Calculated properties

DFT (PBEsol) predicts that Al3PAsSb in Cm (+4.5% biaxial strain in the (001) plane, other dimensions held) has a minimum optical phonon frequency ω<sub>min</sub> at the Γ point (imaginary modes negative) of 82.51 1/cm. DFT (PBEsol) predicts that K<sub>2</sub>SbNbO<sub>6</sub> in Pmm2 has a minimum optical phonon frequency ω<sub>min</sub> at the Γ point (imaginary modes negative) of -103.1 1/cm. DFT (PBEsol) predicts that Pb2HfZrO6 in R3m has a minimum optical phonon frequency ω<sub>min</sub> at the Γ point (imaginary modes negative) of -83.09 1/cm and a relative permittivity ε<sub>r</sub> (electronic contribution, averaged over directions) of 5.977. DFT (PBE) gives MgZn<sub>2</sub>O<sub>3</sub> in Imm2 (+3% biaxial strain in the (001) plane, other dimensions held) a minimum optical phonon frequency ω<sub>min</sub> at the Γ point (imaginary modes negative) of 120.8 1/cm, a relative permittivity ε<sub>r</sub> (electronic contribution, averaged over directions) of 4.268 and an orientationally averaged refractive index in the long-wavelength limit of 2.066. DFT-LDA gives CuAlSSe in R3m a minimum optical phonon frequency ω<sub>min</sub> at the Γ point (imaginary modes negative) of 53.32 1/cm. Stillinger-Weber (force field) predicts that wurtzite ZnS (+0.8% uniaxial strain along [11-20]) has a minimum optical phonon frequency ω<sub>min</sub> at the Γ point (imaginary modes negative) of 85.01 1/cm. MACE-MPA-0 (machine-learned potential) gives ZrN in P6<sub>3</sub>/mmc a minimum optical phonon frequency ω<sub>min</sub> at the Γ point (imaginary modes negative) of 115.6 1/cm. Tersoff (force field) gives zinc-blende GaN in F-43m (-2.4% biaxial strain in the (110) plane) a minimum optical phonon frequency ω<sub>min</sub> at the Γ point (imaginary modes negative) of 813.2 1/cm. vdW-DF-cx predicts that ScCu<sub>2</sub> in P6/mmm (at 3 GPa) has a minimum optical phonon frequency ω<sub>min</sub> at the Γ point (imaginary modes negative) of 109.2 1/cm. DFT (PBE) gives PdSb<sub>2</sub> in Pa-3 a minimum optical phonon frequency ω<sub>min</sub> at the Γ point (imaginary modes negative) of 58.78 1/cm. PBE+D3 predicts that ordered Sn<sub>0.5</sub>Ge<sub>0.25</sub>Si<sub>0.25</sub> in P-4m2 (-0.5% biaxial strain in the (001) plane) has a minimum optical phonon frequency ω<sub>min</sub> at the Γ point (imaginary modes negative) of 55.69 1/cm. PET-OMat-S (machine-learned potential) gives CdZnSSe in P3m1 (-2.4% uniaxial strain along [0001]) a minimum optical phonon frequency ω<sub>min</sub> at the Γ point (imaginary modes negative) of 45.24 1/cm. DFT (PBE) gives Al<sub>2</sub>CS in R3m (-0.5% uniaxial strain along [1-100]) a minimum optical phonon frequency ω<sub>min</sub> at the Γ point (imaginary modes negative) of 145.5 1/cm. SevenNet-0 (machine-learned potential) predicts that hexagonal MoP has a minimum optical phonon frequency ω<sub>min</sub> at the Γ point (imaginary modes negative) of 261.9 1/cm. revPBE+D3 predicts that Sr<sub>2</sub>CaO<sub>3</sub> in P-3m1 (-1.2% biaxial strain in the (0001) plane) has a minimum optical phonon frequency ω<sub>min</sub> at the Γ point (imaginary modes negative) of 102.2 1/cm. PET-OMat-S (machine-learned potential) predicts that Ta<sub>2</sub>MoHg in Fm-3m (at 4 GPa) has a minimum optical phonon frequency ω<sub>min</sub> at the Γ point (imaginary modes negative) of 108.9 1/cm. DFT (PBEsol) predicts that wurtzite ZnTe in P63mc (+1.5% biaxial strain in the (0001) plane) has a minimum optical phonon frequency ω<sub>min</sub> at the Γ point (imaginary modes negative) of 42.00 1/cm. PET-OMAD-S (machine-learned potential) gives B1 LaP (-1.5% biaxial strain in the (001) plane) a minimum optical phonon frequency ω<sub>min</sub> at the Γ point (imaginary modes negative) of 124.6 1/cm. PET-OMat-S (machine-learned potential) gives CdHgSe2 in P3m1 a minimum optical phonon frequency ω<sub>min</sub> at the Γ point (imaginary modes negative) of 28.46 1/cm. MACE-MPA-0+D3(BJ) (machine-learned potential) gives ordered In<sub>0.75</sub>Ga<sub>0.25</sub>As<sub>0.5</sub>Sb<sub>0.5</sub> in P-4m2 a minimum optical phonon frequency ω<sub>min</sub> at the Γ point (imaginary modes negative) of 45.20 1/cm. PET-OMat-S (machine-learned potential) gives WSi<sub>2</sub> in P4/mmm (on the lattice of FeSi2) a minimum optical phonon frequency ω<sub>min</sub> at the Γ point (imaginary modes negative) of 238.5 1/cm. DFT (PBE) gives CaH2 in Fm-3m a minimum optical phonon frequency ω<sub>min</sub> at the Γ point (imaginary modes negative) of 651.9 1/cm. MACE-MPA-0 (machine-learned potential) gives HfTa<sub>3</sub>Al<sub>2</sub>C<sub>2</sub> in P3m1 a minimum optical phonon frequency ω<sub>min</sub> at the Γ point (imaginary modes negative) of 56.03 1/cm. GFN1-xTB (tight binding) predicts that ordered AlP<sub>0.4</sub>As<sub>0.6</sub> in Imm2 has a minimum optical phonon frequency ω<sub>min</sub> at the Γ point (imaginary modes negative) of 57.87 1/cm. In experiments on BN (zincblende, F-43m), the electronic permittivity is 4.5. DFT (PBE) gives w-BN in P6<sub>3</sub>mc a minimum optical phonon frequency ω<sub>min</sub> at the Γ point (imaginary modes negative) of 471.7 1/cm and a relative permittivity ε<sub>r</sub> (electronic contribution, averaged over directions) of 4.623. SevenNet-0 (machine-learned potential) gives Cd<sub>3</sub>In<sub>2</sub>GeO<sub>8</sub> in Cm a minimum optical phonon frequency ω<sub>min</sub> at the Γ point (imaginary modes negative) of 46.94 1/cm. MACE-MPA-0+D3(BJ) (machine-learned potential) predicts that WMoS2Te2 in P-6m2 (+0.75% shear strain between [11-20] and [0001]) has a minimum optical phonon frequency ω<sub>min</sub> at the Γ point (imaginary modes negative) of 16.07 1/cm. SevenNet-l3i5 (machine-learned potential) predicts that Cd<sub>2</sub>TiO<sub>4</sub> in Pbam (on the lattice of Cd2SnO4) has a minimum optical phonon frequency ω<sub>min</sub> at the Γ point (imaginary modes negative) of -249.0 1/cm. BLYP predicts that wurtzite AlSb in P63mc has a minimum optical phonon frequency ω<sub>min</sub> at the Γ point (imaginary modes negative) of 53.21 1/cm. SevenNet-0 (machine-learned potential) gives MgZnSiSe<sub>4</sub> in C2/m a minimum optical phonon frequency ω<sub>min</sub> at the Γ point (imaginary modes negative) of -84.83 1/cm. PET-OMat-S (machine-learned potential) gives GaAl<sub>2</sub>AsSb<sub>2</sub> in Imm2 a minimum optical phonon frequency ω<sub>min</sub> at the Γ point (imaginary modes negative) of 64.31 1/cm. PET-OMat-S (machine-learned potential) gives CrMoC in I-4m2 a minimum optical phonon frequency ω<sub>min</sub> at the Γ point (imaginary modes negative) of 112.1 1/cm.